Simulation summary

intermetallic TiTaNb in P3m1 was studied in r2SCAN+SOC, where its density of states within about 0.4 eV of the Fermi level equals 1.353 states/eV per atom.
A neutral vacant O site (VO) (site 5 of 6) in ordered Al2Ge0.5Si0.5O5 in Amm2 (48-atom simulation cell, with respect to the elemental phases) was studied in vdW-DF-C09 (remark: doubtful: it includes the strain energy of another functional's geometry), where its defect formation energy equals 4.99 eV.